Task: estimate the r²SCAN result for Cu3Mn [I4/mmm].
Answer: mean Bader basin volume V_Bader of Mn 11.2 Å³ and mean Bader basin volume V_Bader of Cu 12.6 Å³

Task: estimate the r2SCAN+U+rVV10 result for Cl4KMoO [P21/c].
Answer: electron DOS effective mass 7.5 m₀, N_c at 300 K 5.2e+20 per cm³, separation between the lowest conduction band and the next one of the same spin 0.00 eV, effective hole mass for density of states calculations 21 m₀, effective valence band density of states (300 K) 2.3e+21 per cm³ and E(VB) − E(VB−1) in the spin channel of the valence-band maximum 0.00 eV

Task: estimate the r2SCAN+rVV10 result for Br4Ge2Hg [Cm].
Answer: effective hole mass for density of states calculations 4.2 m₀, effective valence band density of states (300 K) 2.2e+20 per cm³ and energy offset between the first and second valence bands 1.02 eV

Q: What does r²SCAN give for Ba3AmTa2O9 [P-3m1]?
A: The net magnetic moment μ is 0.5 μ_B/atom.

Q: What does HSE06 give for Cu6GeNbS8 [P63mc]?
A: The calculated band gap E_g is 0.0 eV.

Q: What does r²SCAN give for SrAu2In5 [Immm]?
A: The formation energy from the elements is -0.4 eV atom⁻¹.

Q: What does r²SCAN give for Zr6MnTe2 [P-62m]?
A: The formation energy from the elements is -0.5 eV atom⁻¹.

Task: estimate the HSE06 result for NbRbS6 [Cc].
Answer: calculated band gap E_g 2.6 eV

Q: What does r²SCAN give for PdPtV [Cmcm] (remark: metallic, and in good metals electrons carry most of the heat)?
A: The K/G is 2.34, the longitudinal wave speed c_L is 4.89 km s⁻¹, the shear-wave speed c_s is 2.55 km s⁻¹, the average speed of sound is 2.86 km s⁻¹, the Debye temperature is 348 K and the κ_ph,min is 0.93 W/m-K.

Task: estimate the r²SCAN result for AsMg2Ru2 [P4/mbm].
Answer: Ru 4d partial density of states at the Fermi level per eV per Ru atom 0.48, As 4s partial density of states at the Fermi level per eV per As atom 0.002 and As 4p partial density of states at the Fermi level per eV per As atom 0.19

Q: What does r2SCAN+rVV10 give for C3H3N7O3 [P-1]?
A: The C44 is 4.2 GPa, the C55 is 20.7 GPa, the C66 is 5.1 GPa, the C14 is -2.3 GPa, the C15 is -0.7 GPa and the C16 is 0.2 GPa.

Q: What does r²SCAN give for Cu2NiSi [P4/mmm]?
A: The perceptual lightness L* is 78, the a* is 3, the CIELAB b* is 3 and the CIELAB chroma C* is 4.

Q: What does r²SCAN give for MgPt9Sb2 [P4/mmm] (remark: metallic, and in good metals electrons carry most of the heat)?
A: The K/G is 3.79, the longitudinal wave speed c_L is 4.00 km s⁻¹, the shear-wave speed c_s is 1.77 km s⁻¹, the average speed of sound is 2.00 km s⁻¹, the Debye temperature is 235 K and the κ_ph,min is 0.66 W/m-K.

Task: estimate the r2SCAN+rVV10 result for La3PTe2 [C2/m].
Answer: perceptual lightness L* 53, a* -8, CIELAB b* -10 and CIELAB chroma C* 13

Q: What does r2SCAN+U+rVV10 shifted to the HSE06 gap give for Fe2(TeO3)Cl2 [P21/m]?
A: The RI at 589 nm (5° from the c axis) is 2.02, the n_b(589 nm) is 2.04 and the refractive index n for 589 nm light polarised nearly normal to the b–c plane is 2.18.

Task: estimate the r2SCAN+rVV10 result for AgBr6CeLi [P-31c].
Answer: electron DOS effective mass 45 m₀, N_c at 300 K 7.5e+21 per cm³, energy distance from the lowest conduction band to the next 0.00 eV, m_h 2.4 m₀, effective hole mass for density of states calculations 5.5 m₀ and effective valence band density of states (300 K) 3.2e+20 per cm³